Calculated properties

As1 Cl1 In1 Sc1 in R3m, rhombohedral, at 4 GPa by rev-vdW-DF2 -> lowest optical phonon at the zone centre (negative if imaginary) 39.05 cm⁻¹